| Crystal | Symmetry | Functional | Result |
|---|---|---|---|
| Au3BaCsH6 | R3 | r2SCAN shifted to the HSE06 gap | static index of refraction (electronic only) 2.00; high-frequency dielectric constant 4.00; n at 589 nm 2.12; long-wavelength birefringence 0.104; birefringence value (Δn) at λ = 589 nm 0.166; Abbe no. 11 |
| Au3Sn4Sr2Zn | P-4m2 | r2SCAN meta-GGA | ratio of absorption cross-section to particle volume for a small sphere suspended in water at wavelengths of 400 to 700 nm 16 μm²/μm³; ratio of absorption cross-section to particle volume for a small sphere suspended in water at wavelengths of 700 to 1350 nm 8.2 μm²/μm³ |
| Zr2CN | R-3m | r2SCAN meta-GGA | nitrogen electric field gradient (Vzz) -0.40 ×10²¹ V/m²; ηQ(N) 0.00; magnitude of CQ(N) 0.198 MHz; highest NQR transition frequency for N 0.148 MHz |
| F5SrTl | C2/c | r2SCAN meta-GGA | ⟨q_Bader⟩(Tl) 1.97 e; ⟨q_Bader⟩(Sr) 1.75 e; ⟨q_Bader⟩(F) -0.74 e |
| RhPdCuIn | F-43m | r2SCAN meta-GGA | average volume per atom 14.9 Å³ per atom |
| HoNa3Pm2Se6 | C2/m | r2SCAN+rVV10 | electron DOS effective mass 1.3 m0; effective density of states in the conduction band at 300 K 3.6e+19 per cm³; energy separation between the two lowest conduction bands 0.36 eV; effective hole mass 0.96 m0; density of states effective mass of holes 1.8 m0; hole effective density of states (Nv) at 300 K 6.1e+19 per cm³ |
| Ba5Fe3F19 | I4/m | r2SCAN+U | Ba 5p orbital occupancy per atom 5.9; occupied Ba 5p band center relative to the valence band maximum -9.12 eV; Fe 3d orbital occupancy per atom 5.5; occupied Fe 3d band center relative to the valence band maximum -5.08 eV; F 2p orbital occupancy per atom 5.8; occupied F 2p band center relative to the valence band maximum -2.02 eV |
| As2Mg2Zn | Ibam | r2SCAN meta-GGA | magnesium electric field gradient (Vzz) -0.56 ×10²¹ V/m²; ηQ(Mg) 0.35; magnitude of CQ(Mg) 2.68 MHz; highest NQR transition frequency for Mg 0.787 MHz; zinc electric field gradient (Vzz) -1.34 ×10²¹ V/m²; ηQ(Zn) 0.58 |
| AgBr5MnTl2 | Cmc2_1 | r2SCAN+U+rVV10 | average volume per atom 29.1 Å³ per atom |
| Al2Ni3Sc | P6/mmm | r2SCAN meta-GGA | nearest-neighbour bond length d(Ni–Al) 2.38 Å; nearest-neighbour bond length d(Sc–Al) 2.90 Å |
| ordered Rb0.5K0.5VO3 | C2/c | r2SCAN meta-GGA | Rb 4p orbital occupancy per atom 6.0; occupied Rb 4p band center relative to the valence band maximum -8.27 eV; K 3p orbital occupancy per atom 6.0; occupied K 3p band center relative to the valence band maximum -11.13 eV; V 3d orbital occupancy per atom 3.0; occupied V 3d band center relative to the valence band maximum -2.80 eV |
| C12H20CoN6O8S2 | C2/m | r2SCAN+rVV10 | magnitude of CQ(S) 35.9 MHz; highest NQR transition frequency for S 18.0 MHz |